Computed values

| Crystal | Space group | Method | K_0 [GPa] |
|---|---|---|---|
| Ho5Tl2Sb2 | Cmce | DFT-r2SCAN | 67 |